HSE gives H_i point defect near the interface of a-Al2O3 on a-SiO2 (within amorphous Al2O3, 2.5 Å off interface 2, attached to 1 O in charge state q = +1, to 2 Al in charge state q = -1) (remark: one site in one model; a metastable level; its depth differs with its charge; this method missed its lab check) a (+1/0) charge transition level above the a-Al2O3 VBM of 5.19 eV, a trap depth below the conduction band of amorphous Al2O3, +1/0 transition of 0.25 eV, a (+1/0) charge transition level above the a-SiO2 VBM of 5.67 eV and a trap depth below the conduction band of amorphous SiO2, +1/0 transition of 1.80 eV.